Simulation summary

[r²SCAN] monoclinic HfTiIr2Sb2 in Pm: B0 = 170 GPa
[r2SCAN+U] monoclinic CaTiO(PO4) in C2/c: B0 = 114 GPa
[r²SCAN] tetragonal MnCu2Al3 in P4/mmm: B0 = 127 GPa
[r²SCAN] monoclinic Sr4NiRh2C5 in C2/m: B0 = 74 GPa